compound & space group & functional & remark & ΔH$_{mix}$ relative to Cu$_5$Al (P2/m) and Ag$_5$Al (P2/m) [meV/atom] \\
\hline
monoclinic CuAg$_4$Al & Pm & LDA & doubtful: it includes the strain energy of another functional's geometry & 46.91 \\